First-principles data

Crystal	Functional	Remark	Molar reaction enthalpy at 298 K [kJ mol⁻¹]
gas-phase reaction Hf(N(CH3)2)3Cp → HfH(N(CH3)2)2Cp + CH3NCH2	RPBE//PBE0-D3(BJ)	not checked against measurements	129.0